DFT results

r2SCAN molecular dynamics predicts that the recoil ejection of TiO from the surface of O-modified TiN(100) (N → 2 O, 5.6 per nm²), initially bare (kick along the outward normal to the group TiO as a whole with ligands that it shared with its neighbours, which has 1 Ti-N, 3 Ti-O and 1 O-Ti bonds to the surface and whose Ti is outermost, 0.71 nm² cell at 0 K) (remark: not checked against measurements) has an outward translational energy of desorbed TiO (estimated, 13.4 eV recoil) of 0.12 eV, an outward translational energy of desorbed TiO (estimated, 13.83 eV recoil) of 0.39 eV, an outward translational energy of desorbed TiO (estimated, 15.21 eV recoil) of 2.14 eV and an outward translational energy of desorbed TiO (estimated, 18.22 eV recoil) of 5.84 eV.